PET-MAD-S 1.6 (machine-learned potential) run on tetragonal Bi₂O₂S in I4/mmm, No. 139 (remark: without LO-TO splitting) finished: top optical phonon = 453 cm⁻¹
PET-OMAD-S (machine-learned potential) run on CdHgSSe in R3m, +1.6% uniaxial strain along [0001] (remark: without LO-TO splitting) finished: top optical phonon = 251 cm⁻¹
PET-OMat-S (machine-learned potential) run on Ruddlesden-Popper Ba2SnO4 in I4/mmm (remark: without LO-TO splitting) finished: top optical phonon = 556 cm⁻¹
GGA-PBE run on orthorhombic Pb₂ZrTiO₆ in Amm2, No. 38 (remark: without LO-TO splitting) finished: top optical phonon = 689 cm⁻¹
MACE-MPA-0 (machine-learned potential) run on tetragonal KLaZrO₄ in P4/nmm, No. 129 (remark: without LO-TO splitting) finished: top optical phonon = 778 cm⁻¹
SevenNet-l3i5 (machine-learned potential) run on trigonal Co₂Ag₂AlBi in P3m1, No. 156 (remark: without LO-TO splitting) finished: top optical phonon = 343 cm⁻¹
GGA-PBEsol run on rhombohedral Ni₃In₂PBr in R3m, No. 160 (remark: without LO-TO splitting) finished: top optical phonon = 430 cm⁻¹
PET-OMat-S+D3(BJ) (machine-learned potential) run on 3R-InSe, +2% strain applied along the [0001] axis (remark: without LO-TO splitting) finished: top optical phonon = 220 cm⁻¹ [experiment: unstrained InSe (γ (3R), R3m): highest zone-centre phonon = 225 cm⁻¹ (single crystal, A1 nonpolar mode, Raman scattering)]
PET-MAD-S 1.6 (machine-learned potential) run on orthorhombic CuZnGaSb₂ in Pmmm, No. 47 (remark: without LO-TO splitting) finished: top optical phonon = 202 cm⁻¹
Stillinger-Weber (force field) run on rhombohedral HgZnSeTe in R3m, No. 160, +2.4% (0001) biaxial strain (remark: without LO-TO splitting) finished: top optical phonon = 284 cm⁻¹
PET-MAD-S 1.6 (machine-learned potential) run on monoclinic ZrIr₃Si₃Ge in Pm, No. 6 (remark: without LO-TO splitting) finished: top optical phonon = 440 cm⁻¹
SevenNet-l3i5 (machine-learned potential) run on trigonal TaW₂N₃ in P3̄m1, No. 164 (remark: without LO-TO splitting) finished: top optical phonon = 632 cm⁻¹